When a Ga atom (bonded to 4 O; 3.68 Å from the defect) at an O vacancy holding two H (charge +2; as one H on metal and a hydroxyl; the missing O was bonded to 2 In and 2 Zn; nearest metals In at 2.1 Å, In at 2.2 Å, Zn at 2.6 Å, Zn at 3.1 Å and Zn at 3.2 Å) in non-crystalline In–Ga–Zn oxide with [In]:[Ga]:[Zn] = 2:1:3 is calculated with DFT-r2SCAN (remark: such values missed their lab check; a learned potential made the glass), the quadrupole coupling C_Q of ⁷¹Ga is -9.3 MHz and the field-gradient asymmetry η is 0.76. When CHF3 adsorbed on fluorinated rutile SnO2(110), with 4.7 terminal F and 4.7 bridging F per nm² (coverage 0.78 per nm², intact) is calculated with r2SCAN+rVV10, the shortest nonbonded distance from adsorbate F to surface Sn is 3.32 Å, the largest change in C-F bond length on adsorption is 0.015 Å and the largest change in C-H bond length on adsorption is -0.003 Å. We ran RPBE//rev-vdW-DF2 on CH3CO adsorbed on Ni-terminated δ-Ni2Si(100) (axes b < a < c) precovered with 15.3 Si per nm² (A = 1.05 nm²) (remark: the same calculation in rev-vdW-DF2 missed its lab check on clean surfaces; the surface itself rearranges) and found that its formation energy (against CH4(g), H2O(g) and H2(g)) is 2.42 eV and its change in adsorption energy from the clean surface (positive if weaker) is -0.04 eV. When the aqueous oxidation of the Si-Ge bond of SiH2(GeH3)-GeH3 (a cluster model of SiGe) by HO2⁻ (6 further explicit waters, etchant at 1 mol/L, multistep oxidation) is calculated with ωB97M-V/SMD//B3LYP-D4 (remark: this method missed its lab check), the electronic energy of the reactant complex relative to the separated reactants is -29.7 kJ/mol, the electronic energy of the first transition state relative to the separated reactants (Si-O forms) is -26.9 kJ/mol, the electronic energy of the intermediate relative to the separated reactants (adduct) is -38.5 kJ/mol, the electronic energy of the second transition state relative to the separated reactants (Ge-O forms, Si-Ge breaks, O-O breaks and H transfer) is 2.1 kJ/mol and the electronic energy of the product complex relative to the separated reactants is -477.1 kJ/mol. We ran r2SCAN molecular dynamics on the recoil ejection of Br from the surface of initially bare amorphous InGaZnO4, then modified (added HBr: 1.7 per nm²) (kick along the outward normal to the Br atom, which has 1 Br-Ga bond to the surface and lies 0.52 Å below the highest atom, 1.16 nm² cell at 0 K, one trajectory after a recoil of 4.917 eV) (remark: a learned potential made the glass) and found that its kinetic energy of the Br along the normal (at 176.8 fs) is 0.64 eV. When randomly distributed Ti_Ta substitutional defects in cubic Ta (elemental tantalum) in Im-3m (defect-to-lattice-site ratio 12.0:100) is calculated with LDA on PBEsol geometries, the density of states at the Fermi level is 1.4 states/(eV atom). When cleavage through a sheet of La on Ir sites in the (111) plane of Ir in Fm-3m (3.91 La per nm² or 1 per 4 primitive cells of the plane, neutral cell, cut between atomic planes 2.22 Å apart) is calculated with DFT-r2SCAN (remark: r2SCAN probably overstates the clean faces' magnetism), the rigid separation energy (at a rigid opening of 0.25 Å) is 0.386 J/m², the rigid separation energy (at a rigid opening of 0.45 Å) is 0.958 J/m², the rigid separation energy (at a rigid opening of 0.65 Å) is 1.550 J/m², the rigid separation energy (at a rigid opening of 0.9 Å) is 2.200 J/m², the rigid separation energy (at a rigid opening of 1.4 Å) is 3.090 J/m² and the rigid separation energy (at a rigid opening of 2.2 Å) is 3.718 J/m². When the point defect Pb_Bi in alpha-dibismuth tritelluride is calculated with DFT-HSE06 (remark: this method missed its lab check), the highest stable charge is 0.00 e and the lowest stable charge is -1 e. We ran DFT-r2SCAN on diffusion of the pair of substitutional Zn and a vacancy on Ru sites along the Σ3 (112)[1-10] symmetric tilt grain boundary in CsCl-type RuAl (remark: not checked against measurements) and found that its migration barrier (along [1-10]) is 2.46 eV. When V_Si near the interface of ZrO2/SiO2 on Si(001) (7.2 Å into the Si from interface 1, upper (001) face of Si against SiO2, site bonded to 4 Si, E_F at the Si VBM, vs. Si) is calculated with DFT-HSE06 (remark: one site in one model; the defect moves or rebonds away from this site; not checked against measurements), the formation energy (charge -1) is 4.75 eV. We ran r2SCAN+rVV10 on the reaction Ga-O + HF → Ga-F + H-O of one molecule with one Ga-O bond in Ga2O3 in the amorphous state (a single typical 1.9 Å bond between the attacked Ga (bound to 4 O) and the leaving O (bound to 3 Ga, angles to the bond 101° and 137°)) (remark: a learned potential made the glass) and found that its computed gap of the cell at Γ (before the molecule comes) is 2.53 eV. When an O atom (bonded to 1 In and 2 Ga at 1.85 to 2.16 Å) in amorphous In-Ga-Zn oxide (In:Ga:Zn = 3:1:1) (defect-free, quenched sample 8) is calculated with LAK on r2SCAN geometries (remark: such values missed their lab check; a learned potential made the glass), the quadrupole coupling C_Q of ¹⁷O is 5.98 MHz. We ran ωB97M(2) with measured sublimation enthalpies and rev-vdW-DF2's formation energy of the solid on the formation of Mo5Si3(s) + 10 SiF3CH3(g) + 18 H2(g) + 3 CH4(g) from 5 MoF6(g) + 13 SiH3CH3(g) (remark: the same calculation in ωB97M-V missed its lab check) and found that its reaction enthalpy at 298 K is -47.71 eV. We ran PBE0-D3(BJ)/SMD//B3LYP-D4 on the aqueous hydrolysis of the silicon model compound SiH2(SiH3)-SiH3 at the Si-Si bond (with 1 more explicit water, in pure H2O, direct path bypassing any adduct) (remark: this method missed its lab check) and found that its Gibbs energy barrier at 25 °C (largest rise from the reactants or any minimum reached first) is 156.1 kJ/mol and its log10 of the Eyring rate per bond in s⁻¹ (25 °C, in pure water) is -14.6. We ran DFT-HSE06 on V_Ga near the interface of pseudomorphic In0.5Ga0.5As on InP(001) (distance from interface 1 into In0.5Ga0.5As = 8.1 Å, 4 bonds to As) (remark: one site in one model; this method missed its lab check) and found that its isotropic As-75 hyperfine coupling of the atom with the most spin (charge state -2) is 315.0 MHz. When a Zr_In-N_O pair in cubic diindium trioxide (charge 0, C1 symmetry, local vibrational mode: the only one) is calculated with HSE06 at r2SCAN's lattice (remark: its lab check passed, but had no case like this), the harmonic wavenumber is 711 cm-1. We ran one-shot HSE06 on r2SCAN+rVV10 orbitals and geometries on an unsupported 6-cation-layer (010) slab cleaved from ferroelectric o-HfO2 (Pca21) (polar axis c, 2×1 cell, bare, doped with 2 Gd for Hf and 1 O vacancy per 53 Å² cell, dopants in the second cation layer at the face with the higher vacuum level before doping) (remark: not checked against measurements) and found that its solution energy (taking up bixbyite Gd2O3 and giving off monoclinic HfO2) is -0.371 eV per Gd. We ran LAK on r2SCAN geometries on an O atom (bonded to 3 In; to 3 In and 1 Zn without the defect; 2.91 Å from the defect) at interstitial H (charge -1; as a hydroxyl; nearest metals Zn at 2.4 Å, In at 2.7 Å, In at 2.8 Å, In at 2.8 Å and Ga at 3.4 Å) in non-crystalline In–Ga–Zn oxide with [In]:[Ga]:[Zn] = 4:2:3 (remark: such values missed their lab check; a learned potential made the glass; it may ionize in a larger cell; metals trap two of the electrons, and in HSE06 such forms are almost never as stable as charge +1; includes a lasting rearrangement of the glass) and found that its quadrupole coupling C_Q of ¹⁷O is 3.46 MHz. We ran r2SCAN+rVV10//rev-vdW-DF2 on the reaction TiCpCl3* → Ti(cyclo[CCHCHCHCH])Cl3* + H* on Al-terminated Al3Ti(110) precovered with 7.1 CH3 per nm² (A = 1.4 nm²) (remark: the same calculation in rev-vdW-DF2 missed its lab check on clean surfaces' barriers; the layer has a lower arrangement that the search missed; the search may have missed a lower arrangement of the layer; the layer is metastable) and found that its energy of the transition state relative to the gas-phase reactant is 1.63 eV. When a parallel bilayer of H-WTe2 on PtS2 with its upper layer shifted 5/6 of the cell's long diagonal from AbC CaC stacking (sites lettered from the bottom, anions in capitals, strained to a common lattice, AbC AbA is at 1/3) is calculated with r2SCAN+rVV10 (remark: not checked against measurements), the energy relative to AbC AbA stacking is 42.41 meV per unit cell, the interlayer spacing between the facing atomic planes is 3.656 Å and the electrostatic potential step (vacuum above minus below) is 196.7 mV. We ran HISS on the near-interface C_Si centre for SiO2 on the polar faces of 4H-SiC, interface model 3 (5.8 Å into the 4H-SiC from interface 1, the Si face, (0001), of 4H-SiC against SiO2, at a site bonded to 4 C, Fermi level at the VBM of 4H-SiC, against graphite and Si) (remark: one site in one model; not checked against measurements) and found that its formation energy (charge 0) is 3.94 eV. We ran r2SCAN with a full core hole on an O atom (neighbours Zn at 2.00 Å (which has 5 O), Zn at 2.02 Å (5 O), In at 2.14 Å (6 O), In at 2.21 Å (6 O)) in amorphous In-Ga-Zn oxide (In:Ga:Zn = 2:3:1) (defect-free, quenched sample 5, 1 eV broadening, energy scale calibrated to ZnO's measured peak) (remark: such values missed their lab check; a learned potential made the glass) and found that its onset of the O K-edge absorption (where the cross-section reaches 0.25 Mb) is 531.52 eV, its centroid of the O K-edge absorption (over 528 to 548 eV) is 538.40 eV, its peak energy of the O K-edge absorption (1st of 3 peaks) is 532.7 eV, its peak energy of the O K-edge absorption (2nd of 3 peaks) is 538.0 eV and its peak energy of the O K-edge absorption (3rd of 3 peaks) is 541.3 eV. When Hf0.5Zr0.5O2:Ba (Pca2₁, 6.25% cation-site substitution, 3.12% of O sites vacant for charge balance) (film orientation (001), biaxial strain 0%, alloy model: one Hf15Zr15Ba2O62 SQS, domain state: single, tensor axes: 1 = long axis, 3 = P direction from the fluorite reference) is calculated with DFT-r2SCAN (remark: not checked against measurements), the elastic constant C11 is 329 GPa, the elastic constant C22 is 325 GPa, the elastic constant C33 is 340 GPa, the elastic constant C23 is 106 GPa, the elastic constant C13 is 96 GPa and the elastic constant C12 is 117 GPa. When zincblende ZnS with 16.7% Mg cation substitution (zero external stress, random alloy modelled by one Zn40Mg8S48 SQS) is calculated with r2SCAN+rVV10, the volume per cation site is 39.70 Å³. We ran DFT-r2SCAN on a Zn atom (neighbours O at 1.92, 1.95 and 2.06 Å; H at 1.59 Å; nearest metal Zn at 2.82 Å; 1.59 Å from the defect) at interstitial H (charge -1; as H on metal; nearest metals Zn at 1.6 Å, Zn at 1.7 Å, Ga at 2.5 Å, Zn at 2.9 Å and Zn at 2.9 Å) in amorphous GaZnO_x (Ga/Zn = 1/2) (remark: not checked against measurements; a learned potential made the glass; usually not the lowest form at this charge; includes a lasting rearrangement of the glass; without the cell's charged background, about 0.2 eV higher per unit of positive charge; with the core hole its sign may differ) and found that its initial-state Zn 1s binding-energy shift (relative to its element's mean in the defect-free film) is 0.07 eV and its initial-state Zn 1s binding-energy shift (relative to the same atom without the defect) is 0.40 eV. When thermal ALD of CuAl2 on Al/Cu-terminated θ-CuAl2(101) from [CuI]3, then AlH3(N(CH3)3) (doses: 10 Pa for 2 s then 100 Pa for 10 s, with 5 s purges) is calculated with a mean-field microkinetic model on rev-vdW-DF2 (worse than guessing on published processes) (remark: this model missed its lab check; growth may be false or begin too cold, as the functionals may put it too far downhill; growth from the precursor alone may be false; some by-products' volatility is assumed; saturation is unsure, as dense layers rebuild the surface; unlimited, CVD-like growth from an endless supply of gas, off the film's composition, with solid CuI favoured; the amount may depend on the film's assumed reach; the co-reactant alone keeps depositing its own metal; growth may be false, as a reactant would probably just condense), the net Al growth per cycle (100 °C) is 10000 atoms/nm² and the net Cu growth per cycle (100 °C) is 97 atoms/nm². When the point defect Al_Y in cubic yttrium sesquioxide (charge +2, C2 symmetry, local vibrational mode: the highest of 2, mainly a stretch of O-Al) is calculated with HSE06 at r2SCAN's lattice (remark: its lab check passed, but had no case like this; may lie within the host's longitudinal optical band), the harmonic wavenumber is 647 cm-1. We ran r2SCAN ΔSCF on r2SCAN+rVV10 geometries on a surface O atom (bonded to Ge, and to Si of the adsorbate; level with the adsorbate-free surface's top heavy atom) beside the adsorbed product of the step O-H* + SiH2(NEt2)2 → O-SiH2(NEt2)* + HNEt2 on OH/H-terminated Ge(100)-(2×1) (one of each per dimer, all OH on the same side of the dimer row) (0.78 nm⁻² coverage) (remark: its lab check passed, but had no case like this; the product may have lower forms) and found that its core-level O 1s binding energy (from the vacuum level of the adsorbate-free surface, calibrated to one measured line) is 535.67 eV. We ran DFT-PBEsol on an ordered alloy with gold at a site fraction x = 1/16 on the molybdenum sublattice of Mo (molybdenum) in Im-3m (charge-neutral Mo15Au cell with Pm-3m symmetry, uniaxial tensile loading along [100], all other stress components relaxed to zero) and found that its true tensile stress (at 1% tensile strain) is 2.94 GPa, its true tensile stress (at 2.5% tensile strain) is 7.00 GPa, its true tensile stress (at 5% tensile strain) is 12.9 GPa, its true tensile stress (at 7.5% tensile strain) is 17.4 GPa, its true tensile stress (at 8.8% tensile strain) is 19.0 GPa and its true tensile stress (at 10% tensile strain) is 20.0 GPa. When a single O atom adsorbed on Pt(100) is calculated with r2SCAN+rVV10 (remark: this method missed its lab check on barriers), the hopping diffusion barrier in the easiest direction is 0.281 eV. When a Ta atom (bonded to 5 N, and to F of the surface) of intact adsorbed Ta(NMe2)5 on Si(100)-(2×1), with one F on each dimer atom (coverage 0.85 per nm²) is calculated with PBEsol ΔSCF on r2SCAN+rVV10 geometries (remark: its lab check passed, but had no case like this; its calibration, in a metal, may not carry over; at best metastable, as a reacted form is lower; less sure for a transition metal in a compound), the core-level Ta 4f7/2 binding energy (from the vacuum level of the adsorbate-free surface, calibrated to one measured line) is 30.28 eV. We ran DFT-r2SCAN on a Zn atom (neighbours O at 1.91, 1.96 and 2.07 Å; H at 1.60 Å; nearest metal Zn at 2.82 Å; 1.6 Å from the defect) at an O vacancy with one H 2.3 Å away (charge -1; as H on metal; the missing O was bonded to 1 In and 3 Zn; the metals nearest to the vacant site are In at 1.5 Å, Zn at 1.7 Å, Zn at 1.9 Å, Zn at 2.4 Å and Zn at 3.4 Å) in amorphous In-Zn oxide (In:Zn = 1:1) (remark: such values missed their lab check; a learned potential made the glass; it may ionize in a larger cell; metals trap two of the electrons, and in HSE06 such forms are almost never as stable as charge +1; the sign means little, as η is near 1) and found that its quadrupole coupling C_Q of ⁶⁷Zn is 22.9 MHz and its field-gradient asymmetry η is 0.91.